Calculations on As substituting for S (next to 1 Sb) in Rb2Ba3Cu2Sb2S10 in P-1 (1 in 20) with HSE yield a theoretical widest gap near the Fermi level of 0.903 eV, a theoretical gap between filled and empty levels of 0.903 eV, a net spin moment of the cell of 1 μB and a largest spin moment on one atom of 0.443 μB.

With GGA-PBEsol, we obtain for neutral antisite sulfur on the bismuth sublattice (S_{Bi}) in ScBi2S4Br in C2/m, no. 12 (48-atom cell, μi = μi(pure element)) (remark: doubtful: it relaxed to a cell whose proportions differ from the given one's by over 8%) a formation energy of 2.69 eV.

Calculations on the (100) surface of Ta3Al2 in P4/mbm, no. 127 (film 13.8 angstroms in thickness) with GGA-PBEsol yield a theoretical band gap of 0.00 eV.

With PET-OMat-S (machine-learned potential), we obtain for ordered Si0.125Ge0.875N2 in R-3, no. 148 a shear modulus (Hill average) of 235.1 GPa, a Young's modulus (Hill average) of 536.4 GPa, a highest zone-centre vibration of the computed cell of 970.8 cm⁻¹, an energy of mixing from SiN2 and GeN2 in the Pa-3 structure of 11.02 meV/atom, a Poisson's ratio (Hill average) of 0.141 and a longitudinal speed of sound in a polycrystal of 9.646 km/s.